crystal, system, method, remark, isotropic ⁷⁹Br hyperfine coupling a [MHz], anisotropic ⁷⁹Br hyperfine constant b (A∥ = a + 2b) [MHz]
m-hafnium dioxide, "Br(O), charge +2, spin 1/2, on the O site with 3 Hf at a mean 2.08 Å, about C1 symmetry, nucleus: Br with 2 O at 2.34 to 2.55 Å and 4 Hf at 2.52 to 3.00 Å, part of the defect, 2.34 Å from the atom with the most spin", r2SCAN on HSE06 geometries, this charge is never the stable one; the isotropic part lacks core polarization; in a test radical the isotropic part was over 25% off the all-electron value, 237, 299